excess Ta atom in non-crystalline Cu50Zr50, initially placed in the largest voids and relaxed, averaged over sites
functional: PBEsol on r2SCAN geometries
remark: the same calculation in r2SCAN missed its lab check; a learned potential made the glass; single hops understate the barrier to diffusion
lowest single-hop migration barrier: 0.92 eV

Ru (ruthenium) (#194), W_Ru-N_i pair, 96-atom host supercell
functional: PBEsol on rescaled r2SCAN geometries
remark: not checked against measurements
maximum binding energy among the configurations examined (attraction positive): 0.326 eV

otherwise unpassivated Si(001)-(2×1), reaction SiHCl2* → SiHCl* + Cl* (decomposition of an adsorbed fragment; the group's Cl moves to a surface Si atom that is three or more bonds from its site, and its Si atom bonds to a surface Si atom that is two bonds from its site) at the two atoms of one dimer (Si-SiHCl2 and Si-H), A = 2.36 nm² per surface cell
functional: r2SCAN+rVV10
remark: this method missed its lab check on barriers; a state with two lone dangling bonds may have a lower, spin-polarized form; the reference surface relaxed to a lower form
activation energy: 0.60 eV
barrier for the reverse reaction: 1.20 eV

Zr(CH3NCH2)(N(CH3)2) adsorbed on Al-terminated D023-ZrAl3(110)
functional: optB88-vdW//rev-vdW-DF2
remark: the same calculation in rev-vdW-DF2 missed its lab check
formation energy (reference phases: Zr(s), CH4(g), NH3(g), H2(g)): 1.28 eV

ZnInGaO4 (indium gallium zinc oxide) (#160), Be replacing Zn (Be_Zn), ordered structure, neutral charge state
functional: PBEsol (partly with r2SCAN force constants) + T-matrix
remark: not checked against measurements; the real, disordered material conducts heat much less well
lowest resonance frequency of phonon scattering from scattering phase shifts, sharp and broad resonances alike: 2.9 THz

gas-phase abstraction Mo((CH3)3CN)2Cl2 + CH3 → Mo((CH3)3CN)2Cl + CH3Cl
functional: ωB97X-D3(BJ)
d(Mo-Cl) for the reacting bond of reactant 1: 2.29 Å
first-reactant Mayer bond order for the Mo–Cl bond that undergoes reaction: 0.93
atomic charge of Mo in the first reactant from Hirshfeld population analysis: 0.70 e

AbC AbC-stacked parallel bilayer of CdI2-structured ZnBr2 on ZrSe2, stacking order: bottom → top, anions: uppercase, in-plane lattices: strained to match
functional: LDA
remark: not checked against measurements
interlayer spacing d (between the facing atomic planes): 2.980 Å
out-of-plane potential difference (top minus bottom, in vacuum): 157.6 mV
interlayer C-mode frequency (rigid-layer approximation): 17.0 cm^-1
ω_LBM (rigid layers): 32.3 cm^-1

a-In–Ga–Zn–O with cation ratio In:Ga:Zn = 2:3:1, Ga atom (with a share of the trapped electrons; neighbours O at 1.86, 1.88 and 1.89 Å; nearest metal Zn at 2.45 Å; 1.65 Å from the defect) at an O vacancy (charge 0; the missing O was bonded to 2 In, 1 Ga and 1 Zn; nearest metals Zn at 1.6 Å, Ga at 1.7 Å, In at 2.4 Å, In at 2.6 Å and In at 3.5 Å)
functional: HSE06 ΔSCF on r2SCAN geometries
remark: not checked against measurements; a learned potential made the glass
Ga 2p XPS binding energy shift vs. the mean over Ga atoms in the defect-free film: -0.67 eV

protonolysis reaction Si(CH3)3(OH)(g) + H2O(g) → Si(CH3)2(OH)2(g) + CH4(g)
functional: transition-state theory with Eckart tunneling on ωB97M-V//ωB97X-D3(BJ)
remark: this method missed its lab check on rates
base-10 logarithm of the high-pressure-limit probability of reaction per collision at 100 °C: -29.8
base-10 logarithm of the high-pressure-limit probability of reaction per collision at 200 °C: -24.8
base-10 logarithm of the high-pressure-limit probability of reaction per collision at 300 °C: -21.5
base-10 logarithm of the high-pressure-limit probability of reaction per collision at 400 °C: -19.1

AlN (aluminum nitride), Sc-Si pair (Sc_Al–Si_Al), charge 0, spin 1/2, about C1 symmetry, nucleus: Al with 4 N at 1.87 to 1.90 Å, 5.32 Å from the atom with the most spin
functional: HSE06
remark: the isotropic part lacks core polarization
isotropic ²⁷Al HFCC: 33.6 MHz
b(²⁷Al) = (A_∥ − A_iso)/2: 1.21 MHz

a free-standing (111) film of 6 cation layers cut from polar orthorhombic (Pca21) HfO2, polar axis c, 1×2 cell, with 2 × (OH⁻ added on the positive face and H⁺ added on the negative face), doped with 2 Y for Hf and 1 O vacancy per 90 Å² cell, dopants in the middle layers
functional: one-shot HSE06 on r2SCAN+rVV10 orbitals and geometries
remark: not checked against measurements; sensitive to the arrangement of H; the k-mesh can miss a band edge
ionization potential of the positively poled surface: 6.90 eV
ionization energy of the negative polar surface: 6.96 eV
electron affinity of the positive polar surface: 1.44 eV
P− surface electron affinity: 1.50 eV
calculated bandgap energy (counting any surface states): 5.46 eV

SiH3SiH2 on F-precovered (14.4 F/nm²) Ru/Si-terminated CsCl-type RuSi(110), in-plane cell area 0.97 nm²
functional: r2SCAN+rVV10//rev-vdW-DF2
remark: the same calculation in rev-vdW-DF2 missed its lab check on clean surfaces; the surface itself rearranges; the layer rearranges into a lower form than its reference; an adsorbed state may be short-lived; the search may have missed a lower arrangement of the layer; may include a further rebuilding of the surface; the layer is metastable
formation energy (reference species: SiH4(g), H2(g)): -0.22 eV

single Sn adatom at an A step (with a square microfacet) of Os(0001)
functional: transition-state theory on PBEsol with r2SCAN+rVV10's prefactor
remark: the same calculation in r2SCAN+rVV10 missed its lab check on barriers; only a scale, as the barrier is under 3 kT
jump rate per path over the step edge to the lower terrace at 100 °C: 8.2e+10 s⁻¹
jump rate per path over the step edge to the lower terrace at 250 °C: 1.7e+11 s⁻¹
jump rate per path over the step edge to the lower terrace at 400 °C: 2.6e+11 s⁻¹

clean (0001) surface of β-Si3N4, surface N atom (bonded to 2 Si, and to C of the adsorbate; 0.3 Å below the adsorbate-free surface's top heavy atom) beside intact adsorbed hexafluorobutadiene, surface concentration Γ = 0.67 nm⁻²
functional: r2SCAN ΔSCF on r2SCAN+rVV10 geometries
remark: its lab check passed, but had no case like this; the surface is metastable, as it has a lower form; at best metastable, as a reacted form is lower
E_B(N 1s) (adsorbate-free surface E_vac = 0, calibrated to one experimental line): 404.44 eV
N 1s core-level shift with respect to the substrate line: 1.81 eV
N 1s initial-state shift vs. the substrate line: 1.51 eV
final-state term of ΔE_B(N 1s) relative to the substrate peak: 0.30 eV

reactant complex (RC) for the abstraction HfCl4(g) + GeH3(g) → HfCl3(g) + GeH3Cl(g), total electron spin 1/2
functional: ωB97X-D3(BJ)
Hf–Cl distance (bond broken in the reaction): 2.33 Å
Mayer bond order (MBO) of the Hf–Cl bond cleaved during the reaction: 1.10
Ge–Cl separation for the bond created by the reaction: 3.37 Å
bond order (Mayer) of the Ge–Cl bond formed on going from reactants to products: 0.04

amorphous Ga-Zn oxide (Ga:Zn = 2:1), O atom (neighbours Ga at 1.80 Å (which has 4 O), Zn at 1.91 Å (4 O), Ga at 1.99 Å (5 O)), defect-free, quenched sample 3, 1 eV broadening, energy scale calibrated to ZnO's measured peak
functional: r2SCAN with half a core hole
remark: not checked against measurements; a learned potential made the glass
X-ray absorption cross-section σ at O K-edge peak 1 of 3: 0.98 Mb
absolute height of the 2nd of 3 peaks in the oxygen K-edge absorption spectrum: 0.80 Mb
O K-edge XAS peak height (absolute cross section, 3rd of 3 peaks): 0.59 Mb

reaction MoH2Cp2* → MoH2(cyclo[CCHCHCHCH])(Cp)* + H* on Si-terminated tetragonal MoSi2(112) precovered with 19.4 Mo per nm², in-plane cell area 1.65 nm²
functional: RPBE//rev-vdW-DF2
TS energy vs. gas-phase reactant: -1.53 eV

NbN (P-6m2), Mn migration by the interstitial mechanism
functional: RPBE on r2SCAN geometries
remark: not checked against measurements
3D migration barrier: 2.70 eV
highest saddle-point energy along the Mn diffusion path relative to bulk Mn: 9.26 eV

cleavage of one H atom from adsorbed CH2NH to form CH2N* and H* on the Sc/Si termination of ScSi(010) (axes chosen so that c < a < b)
functional: r2SCAN+rVV10//rev-vdW-DF2
remark: the same calculation in rev-vdW-DF2 missed its lab check
barrier height from the adsorbed reactant to the transition state: 1.18 eV
TS energy vs. gas-phase reactant: -0.70 eV

Pt2Al3 (P-3m1), free-standing 0.52 nm thick (0001) film, 5 atomic layers, both faces Al-terminated and cut 0.97 Å above the next Pt layer
functional: PBEsol on rescaled r2SCAN geometries
remark: not checked against measurements
energy ΔE above the bulk crystalline phase (T = 0 K): 0.597 eV atom⁻¹
energy relative to bulk, normalised to the nominal surface area (T = 0 K): 1.56 J/m^2

amorphous Ta2O5 surface bearing 4.7 OH per square nanometer, etch step *Ta + *OH + HF(g) → *Ta-F + H2O(g) (HF turning OH into H2O), initial-state d(Ta–O) = 1.90, 1.90, 1.90, 2.04, 2.09, 2.10 Å, 1.27 nm² surface cell
functional: r2SCAN+rVV10
remark: one patch of a glass that a learned potential made; the saddle covers only a later part of the step; the surface is metastable, as it has a lower form; so low a frequency is only rough
lower bound on the imaginary frequency of the transition state: 143 cm^-1

freestanding (111)-oriented monoclinic HfO2 (P21/c) thin film with a thickness of 6 cation layers, Gd-doped in the first subsurface cation layer, 2 Gd on Hf sites and 1 oxygen vacancy per 49 Å², unpassivated
functional: PBEsol on r2SCAN+rVV10 geometries
remark: not checked against measurements
doping reaction energy (reactant: bixbyite Gd2O3, by-product: monoclinic HfO2): 0.115 eV per Gd
change in vacuum-level offset upon doping (face nearer the dopants minus far face): -0.75 eV

AlH(Me-amd) adsorbed on Al/Cu-terminated θ-CuAl2(101), Me-amd: N,N'-dimethylacetamidinate
functional: optB88-vdW//rev-vdW-DF2
remark: the same calculation in rev-vdW-DF2 missed its lab check
formation energy (reference phases: Al(s), CH4(g), NH3(g), H2(g)): 2.35 eV

H diffusion along the Σ11 (113)[1-10] symmetric tilt grain boundary in fcc Ag
functional: GGA-PBEsol
remark: the same calculation in r2SCAN missed its lab check
solute segregation energy from the preferred site in bulk silver (negative for binding): -0.09 eV